Computed values

Within PET-MAD-S 1.6 (machine-learned potential), the (001) surface of VSn (I4/mmm) (14.8 Å film) is found to have a surface energy γ of 0.60 J m⁻². tetragonal Al₃Fe₂Ru(110) surface (P4/mmm) (6.2 Å thick layer) was studied in GGA-PBEsol, where its surface energy γ equals 2.32 J m⁻². A neutral vacancy on the Zr sublattice in a sheet of zirconium monochloride (ZrCl) (36-atom supercell) was studied in r2SCAN+SOC (remark: doubtful), where its WF equals 4.62 eV. A neutral Sc vacancy (next to 2 Co and 6 Ru) in Sc6Ru5Co (Immm) (24-atom cell) was studied in HSE, where its DOS within ~0.4 eV of EF equals 0.510 states/eV per atom.